- CaCeBi2O6 (P-1), element: O, temperature: 1200, vacancies: 2: PET-OMat corrected by r2SCAN, by classical dynamics (remark: the mean slope of a curved Arrhenius plot) activation energy for O diffusion with 2% O vacancies from MD with a DFT-corrected potential 1.48 eV